Simulation summary

compound	system	method	remark	result
parallel-oriented AlSe-on-ZrS2 heterobilayer (GaSe-type AlSe), AbC-BccB	stacking order: bottom → top, anions: uppercase, in-plane lattices: strained to match	optB86b-vdW	not checked against measurements; sensitive to the choice of valence shells	energy relative to AbC AbbA stacking 15.90 meV per unit cell; vertical distance between the nearest atomic planes of adjacent layers 3.168 Å
bilayer of GaSe-type GaInS2 (S-In-Ga-S from the bottom) on HfSe2 midway between AbC AbbA and AbC BccB stacking	stacking order: bottom → top, anions: uppercase, in-plane lattices: strained to match	HSE06-D3(BJ) on r2SCAN+rVV10 geometries	not checked against measurements; sensitive to the layer spacing, which this method didn't relax	energy relative to AbC AbbA stacking 31.94 meV per unit cell